{"compound": "Rb2TeSe2", "space_group": "Cmc21, orthorhombic", "method": "r2SCAN", "mean atomic volume [Å^3/atom]": 36}
{"compound": "Y4AgZn", "space_group": "P4/mmm, tetragonal", "method": "r2SCAN+D3(BJ)-ATM", "mean atomic volume [Å^3/atom]": 27}
{"compound": "Hf5CoZn4", "space_group": "P4/mmm", "method": "PBEsol", "mean atomic volume [Å^3/atom]": 17}
{"compound": "Sr6CuAg5Zn6", "space_group": "P-62m, hexagonal", "method": "r2SCAN", "mean atomic volume [Å^3/atom]": 24}
{"compound": "Cs3RbGd4Se8", "space_group": "R-3m", "method": "PBEsol", "mean atomic volume [Å^3/atom]": 32}
{"compound": "CdAs2 (cadmium diarsenide)", "space_group": "P21/c, monoclinic", "method": "r2SCAN", "mean atomic volume [Å^3/atom]": 28}
{"compound": "Fe2Pt2PdNi2", "space_group": "C2/m, monoclinic", "method": "PBEsol", "mean atomic volume [Å^3/atom]": 13}
{"compound": "YScRh2Te2", "space_group": "P-4m2, tetragonal", "method": "HSE06", "mean atomic volume [Å^3/atom]": 22}
{"compound": "RbLiZnTeS", "space_group": "C2221, orthorhombic", "method": "HSE06", "mean atomic volume [Å^3/atom]": 27}
{"compound": "Ti5C3Si2", "space_group": "C2/m, monoclinic", "method": "PET-MAD-S 1.6 (machine-learned potential)", "mean atomic volume [Å^3/atom]": 12}
{"compound": "Ag2HgBr4", "space_group": "Fmm2", "method": "HSE06", "mean atomic volume [Å^3/atom]": 34}
{"compound": "Y2OBr2", "space_group": "C2/m, monoclinic", "method": "rev-vdW-DF2", "mean atomic volume [Å^3/atom]": 25}
{"compound": "HfZrSi2O8", "space_group": "I-4m2, tetragonal", "method": "HSE06", "mean atomic volume [Å^3/atom]": 11}
{"compound": "Ca3HfZr2N6", "space_group": "C2/m, monoclinic", "method": "HSE06", "mean atomic volume [Å^3/atom]": 13}
{"compound": "Pt2Ni3Cu", "space_group": "P4/mmm, tetragonal", "method": "PBEsol", "mean atomic volume [Å^3/atom]": 12}
{"compound": "TaPt5", "space_group": "Cmmm, orthorhombic", "method": "r2SCAN", "mean atomic volume [Å^3/atom]": 16}